Q: What does GGA-PBEsol give for Mg4ZrTaFe2Rh8 (space group I4/mmm)?
A: The net magnetic moment μ is 0.54 Bohr magnetons per atom.

Task: estimate the PBEsol+DMFT result for Sc2TiO (space group P63/mmc) (on the lattice of Sc2ZrO).
Answer: largest paramagnetic-state d-shell local moment at long times 0.299 Bohr magnetons, largest instantaneous d-shell magnetic moment 1.713 Bohr magnetons and ratio of the quasiparticle effective mass to the band mass 1.123

Q: What does HSE give for AgCd2AlSe4 (space group Cm, no. 8)?
A: The cell volume per atom is 27.0 A^3/atom.

Q: What does PBE0@PBE give for Mg2GeSiO6 (space group Cc) (+2.4% uniaxial strain along [001], other dimensions held)?
A: The calculated band gap is 5.96 eV.